Computed values

With r2SCAN, we obtain for HfTi<sub>2</sub>Ni<sub>4</sub>Sb<sub>4</sub> (I-42m) a mean force-constant self-term for Hf of 221 N/m, a mean force-constant self-term for Ti of 157 N/m, a mean force-constant self-term for Ni of 161 N/m and a mean force-constant self-term for Sb of 181 N/m.
Calculations on Zr<sub>4</sub>Fe<sub>2</sub>N (Fd-3m) with r2SCAN yield a mean force-constant self-term for Zr of 179 N/m, a mean force-constant self-term for Fe of 95 N/m and a mean force-constant self-term for N of 179 N/m.
With r2SCAN, we obtain for NaSrRhH<sub>6</sub> (F-43m) a mean force-constant self-term for Na of 29 N/m, a mean force-constant self-term for Sr of 94 N/m, a mean force-constant self-term for Rh of 488 N/m and a mean force-constant self-term for H of 86 N/m.
Calculations on NaCdAlF<sub>6</sub> (Pnma) with r2SCAN yield a mean force-constant self-term for Na of 47 N/m, a mean force-constant self-term for Cd of 171 N/m, a mean force-constant self-term for Al of 394 N/m and a mean force-constant self-term for F of 135 N/m.
Calculations on BaAg2SiTe2Se2 (C2) with r²SCAN+rVV10 yield a mean force-constant self-term for Ag of 45 N/m, a mean force-constant self-term for Ba of 52 N/m, a mean force-constant self-term for Si of 214 N/m, a mean force-constant self-term for Te of 105 N/m and a mean force-constant self-term for Se of 109 N/m.
With r2SCAN, we obtain for WO3 (P212121) a mean force-constant self-term for W of 742 N/m and a mean force-constant self-term for O of 281 N/m.
With r²SCAN+rVV10, we obtain for Ag₂HgSnTe₂S₂ (#5) a mean force-constant self-term for Ag of 49 N/m, a mean force-constant self-term for Hg of 59 N/m, a mean force-constant self-term for Sn of 174 N/m, a mean force-constant self-term for Te of 105 N/m and a mean force-constant self-term for S of 115 N/m.
Calculations on Mn2RuSi (F-43m) with r2SCAN yield a mean force-constant self-term for Mn of 167 N/m, a mean force-constant self-term for Ru of 162 N/m and a mean force-constant self-term for Si of 128 N/m.
Calculations on Ca5(PO4)3Br (P63/m) with r2SCAN yield a mean force-constant self-term for Ca of 118 N/m, a mean force-constant self-term for P of 1015 N/m, a mean force-constant self-term for O of 324 N/m and a mean force-constant self-term for Br of 75 N/m.
With r2SCAN, we obtain for LaYS<sub>3</sub> (Pnma) a mean force-constant self-term for La of 127 N/m, a mean force-constant self-term for Y of 119 N/m and a mean force-constant self-term for S of 99 N/m.
Calculations on Ag<sub>3</sub>NbSe<sub>2</sub>S<sub>2</sub> (Cmm2) with r²SCAN+rVV10 yield a mean force-constant self-term for Ag of 70 N/m, a mean force-constant self-term for Nb of 328 N/m, a mean force-constant self-term for Se of 133 N/m and a mean force-constant self-term for S of 148 N/m.
With r2SCAN, we obtain for CuScS<sub>2</sub> (C2/m) a mean force-constant self-term for Cu of 65 N/m, a mean force-constant self-term for Sc of 125 N/m and a mean force-constant self-term for S of 136 N/m.
With r2SCAN, we obtain for half-Heusler VCoSn a mean force-constant self-term for V of 164 N/m, a mean force-constant self-term for Co of 211 N/m and a mean force-constant self-term for Sn of 217 N/m.
With r2SCAN, we obtain for Sc2Rh4ZnGa (P4/mmm) a mean force-constant self-term for Sc of 150 N/m, a mean force-constant self-term for Rh of 144 N/m, a mean force-constant self-term for Zn of 107 N/m and a mean force-constant self-term for Ga of 116 N/m.
Calculations on LiScO<sub>2</sub> (I4<sub>1</sub>/amd) with r2SCAN yield a mean force-constant self-term for Li of 51 N/m, a mean force-constant self-term for Sc of 288 N/m and a mean force-constant self-term for O of 180 N/m.
Calculations on TlTaWO<sub>6</sub> (Ima2) with r2SCAN yield a mean force-constant self-term for Tl of 19 N/m, a mean force-constant self-term for Ta of 465 N/m, a mean force-constant self-term for W of 720 N/m and a mean force-constant self-term for O of 243 N/m.
Calculations on SrZnAs<sub>2</sub>O<sub>7</sub> (P2<sub>1</sub>/c) with r2SCAN yield a mean force-constant self-term for Sr of 97 N/m, a mean force-constant self-term for Zn of 154 N/m, a mean force-constant self-term for As of 787 N/m and a mean force-constant self-term for O of 270 N/m.
With r²SCAN+U, we obtain for K<sub>3</sub>CrO<sub>4</sub> (Fmm2) a mean force-constant self-term for K of 47 N/m, a mean force-constant self-term for Cr of 712 N/m and a mean force-constant self-term for O of 201 N/m.
Calculations on Ca4Al6O12S (I-43m) with r2SCAN yield a mean force-constant self-term for Ca of 128 N/m, a mean force-constant self-term for Al of 480 N/m, a mean force-constant self-term for O of 286 N/m and a mean force-constant self-term for S of 81 N/m.
Calculations on Ag<sub>2</sub>Mn(BO<sub>3</sub>)<sub>2</sub> (R-3) with r²SCAN+U yield a mean force-constant self-term for Ag of 64 N/m, a mean force-constant self-term for Mn of 440 N/m, a mean force-constant self-term for B of 560 N/m and a mean force-constant self-term for O of 314 N/m.
Calculations on Pr<sub>2</sub>O<sub>2</sub>Te (I4/mmm) with r2SCAN yield a mean force-constant self-term for Pr of 192 N/m, a mean force-constant self-term for O of 159 N/m and a mean force-constant self-term for Te of 55 N/m.
With r2SCAN, we obtain for MgGa2GeO6 (C2/c) a mean force-constant self-term for Mg of 110 N/m, a mean force-constant self-term for Ga of 347 N/m, a mean force-constant self-term for Ge of 588 N/m and a mean force-constant self-term for O of 261 N/m.
Calculations on Na<sub>3</sub>BO<sub>3</sub> (P2<sub>1</sub>/c) with r2SCAN yield a mean force-constant self-term for Na of 67 N/m, a mean force-constant self-term for B of 601 N/m and a mean force-constant self-term for O of 281 N/m.
With r2SCAN, we obtain for YRu2Si2 (I4/mmm) a mean force-constant self-term for Y of 86 N/m, a mean force-constant self-term for Ru of 270 N/m and a mean force-constant self-term for Si of 208 N/m.
With r²SCAN+rVV10, we obtain for C4H10Hg2O6P2 (P21/c) a mean force-constant self-term for Hg of 150 N/m, a mean force-constant self-term for H of 214 N/m, a mean force-constant self-term for C of 767 N/m, a mean force-constant self-term for P of 941 N/m and a mean force-constant self-term for O of 363 N/m.
With r2SCAN, we obtain for Pt<sub>2</sub>NiGe (Fmmm) a mean force-constant self-term for Pt of 163 N/m, a mean force-constant self-term for Ni of 115 N/m and a mean force-constant self-term for Ge of 126 N/m.
With r²SCAN+rVV10, we obtain for YAgTe<sub>2</sub> (P3m1) a mean force-constant self-term for Ag of 46 N/m, a mean force-constant self-term for Y of 89 N/m and a mean force-constant self-term for Te of 94 N/m.
With r²SCAN+rVV10, we obtain for Ca2AsI (R-3m) a mean force-constant self-term for Ca of 72 N/m, a mean force-constant self-term for As of 105 N/m and a mean force-constant self-term for I of 36 N/m.
With r2SCAN, we obtain for SrCoN<sub>3</sub> (C2/m) a mean force-constant self-term for Sr of 94 N/m, a mean force-constant self-term for Co of 406 N/m and a mean force-constant self-term for N of 464 N/m.
With r2SCAN, we obtain for Ca<sub>4</sub>N<sub>2</sub>S (Cmcm) a mean force-constant self-term for Ca of 115 N/m, a mean force-constant self-term for N of 107 N/m and a mean force-constant self-term for S of 92 N/m.
With r2SCAN, we obtain for LiBaH<sub>3</sub> (Pm-3m) a mean force-constant self-term for Li of 52 N/m, a mean force-constant self-term for Ba of 84 N/m and a mean force-constant self-term for H of 38 N/m.
With r2SCAN, we obtain for barite-type CsClO<sub>4</sub> a mean force-constant self-term for Cs of 31 N/m, a mean force-constant self-term for Cl of 1319 N/m and a mean force-constant self-term for O of 342 N/m.